hydroxylated (101) face of α-cristobalite SiO₂ with 4.9 OH nm⁻² present as single silanols, gain peak (mostly the antisymmetric N-H stretch of NH2 bonded to Hf) in the infrared difference spectrum (after less before, reacting groups only, field normal to the surface, 20 cm-1 line width) of the step O-HfCl3* + NH3 → O-HfCl2(NH2)* + HCl (earlier: HfCl4 binds at O-H and loses Cl as HCl), in-plane cell area of 1.6 nm² by r2SCAN+rVV10 (remark: not checked against measurements; the product may have lower forms) => IR intensity gain per cell, expressed as a single line of equal peak height 7.9 km/mol
(OH + H)/Si(100)-(2×1) with one pair on every dimer and all pairs oriented alike along the row, gain peak (mostly the O-H stretch of OH bonded to Si) in the infrared difference spectrum (after less before, reacting groups only, field normal to the surface, 20 cm-1 line width) of the step O-H* + HfCl4 → O-HfCl3* + HCl, in-plane cell area of 1.2 nm² by r2SCAN+rVV10 (remark: not checked against measurements; this method's intensities are noisy on Si and Ge, and weak ones by twofold or more; the product may have lower forms) => IR intensity gain per cell, expressed as a single line of equal peak height 1.1 km/mol
hydroxylated monoclinic HfO2(-111), with 2.3 terminal OH and 2.3 bridging OH per nm², gain peak (mostly the O-H stretch of hydrogen-bonded OH bonded to two Hf; the lower in wavenumber of 2 such) in the infrared difference spectrum (after less before, reacting groups only, field normal to the surface, 20 cm-1 line width) of the step O-H* + HfI4 → O-HfI3* + HI, 1.3 nm² cell by r2SCAN+rVV10 (remark: not checked against measurements; the product may have lower forms) => IR intensity gain per cell, expressed as a single line of equal peak height 31 km/mol
β-Si₃N₄(0001) with NH₂ and NH coverages of 6.0 and 6.0 nm⁻², gain peak (mostly the antisymmetric N-H stretch of weakly hydrogen-bonded NH2 bonded to Si) in the infrared difference spectrum (after less before, reacting groups only, field normal to the surface, 20 cm-1 line width) of the step N-H* + SiMe2(NMe2)2 → N-SiMe(NMe2)2* + CH4, in-plane cell area of 1.5 nm² by r2SCAN+rVV10 (remark: not checked against measurements; the product may have lower forms) => IR intensity gain per cell, expressed as a single line of equal peak height 19 km/mol
H-covered In0.5Ga0.5P(001)-2×2, gain peak (mostly the symmetric P-H stretch of PH2 bonded to P) in the infrared difference spectrum (after less before, reacting groups only, field normal to the surface, 20 cm-1 line width) of the step PH3(g) + H* → PH2* + H2(g) (at a surface P atom; with one H on each dimer), in-plane cell area of 1.3 nm² by r2SCAN+rVV10 (remark: not checked against measurements; the product may have lower forms) => IR intensity gain per cell, expressed as a single line of equal peak height 6.9 km/mol
bare Cu(111) surface, gain peak (mostly the N-C stretch of C bonded to two C and N) in the infrared difference spectrum (after less before, reacting groups only, field normal to the surface, 20 cm-1 line width) of the step aniline → NHPh* + H* (aniline dissociates at a bond to H), in-plane cell area of 0.9 nm² by r2SCAN+rVV10 (remark: not checked against measurements; the product may have lower forms) => IR intensity gain per cell, expressed as a single line of equal peak height 2.3 km/mol
hydroxylated α-Al2O3(0001), with 15.3 bridging OH per nm², gain peak (mostly the O-H stretch of weakly hydrogen-bonded OH bonded to two Al; the lower in wavenumber of 2 such) in the infrared difference spectrum (after less before, reacting groups only, field normal to the surface, 20 cm-1 line width) of the step O-H* + SiMe3(NMe2) → O-SiMe3* + HNMe2, 1.4 nm² cell by r2SCAN+rVV10 (remark: not checked against measurements; the product may have lower forms) => IR intensity gain per cell, expressed as a single line of equal peak height 34 km/mol
bare Ru(0001) surface, gain peak (mostly the antisymmetric C-H stretch of CH3 bonded to N; the lower in wavenumber of 2 such) in the infrared difference spectrum (after less before, reacting groups only, field normal to the surface, 20 cm-1 line width) of the step Hf(NMe2)4 → Hf(NMe2)3* + NMe2*, in-plane cell area of 1.0 nm² by r2SCAN+rVV10 (remark: not checked against measurements; the product may have lower forms) => IR intensity gain per cell, expressed as a single line of equal peak height 19 km/mol
H/Ge(110) (H-capped everywhere but the reacting site), gain peak (mostly the Ge-H stretch of GeH bonded to three Ge) in the infrared difference spectrum (after less before, reacting groups only, field normal to the surface, 20 cm-1 line width) of the step SiH2Cl2(g) → SiHCl2* + H* (at two bonded surface atoms (bare Ge and bare Ge)), in-plane cell area of 1.4 nm² by r2SCAN+rVV10 (remark: not checked against measurements; this method's intensities are noisy on Si and Ge, and weak ones by twofold or more; the product may have lower forms) => IR intensity gain per cell, expressed as a single line of equal peak height 18 km/mol
clean AlAs(110), gain peak (mostly the As-H stretch of AsH bonded to Al and C) in the infrared difference spectrum (after less before, reacting groups only, field normal to the surface, 20 cm-1 line width) of the step AsH2C(CH3)3(g) → AsHC(CH3)3* + H* (at two bonded surface atoms (bare Al and bare As)), in-plane cell area of 1.4 nm² by r2SCAN+rVV10 (remark: not checked against measurements; the product may have lower forms) => IR intensity gain per cell, expressed as a single line of equal peak height 2.3 km/mol
AlN(101̄0) fully covered with Al–NH₂ and N–H groups (one adsorbate per top-layer Al or N), gain peak (mostly the C-H stretch of CH3 bonded to N; the lower in wavenumber of 2 such) in the infrared difference spectrum (after less before, reacting groups only, field normal to the surface, 20 cm-1 line width) of the step N-H* + Hf(NMe2)4 → N-Hf(NMe2)3* + HNMe2, in-plane cell area of 0.9 nm² by r2SCAN+rVV10 (remark: not checked against measurements; noisy force constants; the product may have lower forms) => IR intensity gain per cell, expressed as a single line of equal peak height 80 km/mol
bare Co(0001) surface, gain peak (mostly the wag of CH2 bonded to C and S) in the infrared difference spectrum (after less before, reacting groups only, field normal to the surface, 20 cm-1 line width) of the step EtSH → SEt* + H* (EtSH dissociates at a bond to H), in-plane cell area of 0.8 nm² by r2SCAN+rVV10 (remark: not checked against measurements; the product may have lower forms) => IR intensity gain per cell, expressed as a single line of equal peak height 9.5 km/mol
hydroxylated MgO(111), with 13.1 bridging OH per nm², gain peak (mostly the antisymmetric C-H stretch of CH3 bonded to Si) in the infrared difference spectrum (after less before, reacting groups only, field normal to the surface, 20 cm-1 line width) of the step O-H* + SiMe3(NMe2) → O-SiMe3* + HNMe2, 0.9 nm² cell by r2SCAN+rVV10 (remark: not checked against measurements; the product may have lower forms) => IR intensity gain per cell, expressed as a single line of equal peak height 37 km/mol